reaction Si(CH3)2(OCH(CH2N(CH3)2)(CH3))* → Si(CH3)(OCH(CH2N(CH3)2)(CH3))* + CH3* on Ni(111) | rev-vdW-DF2 | transition-state Si–C bond length for the bond being broken: 2.33 angstrom | absolute value of the transition-state imaginary frequency, frozen slab: 150 cm⁻¹ | net charge on the adsorbate at the saddle point (Bader partitioning): 0.28 e | change in forward activation energy on including zero-point energy: -0.05 eV
elementary step cyclo[CH(SiI₃)CHCHCHCH]* → C5H5* + SiI₃* on Si-terminated ZrSi₂(021) (axes c < a < b) | rev-vdW-DF2 | transition-state Si–C bond length for the bond being broken: 2.40 angstrom | absolute value of the transition-state imaginary frequency, frozen slab: 120 cm⁻¹ | net charge on the adsorbate at the saddle point (Bader partitioning): -1.03 e | change in forward activation energy on including zero-point energy: -0.03 eV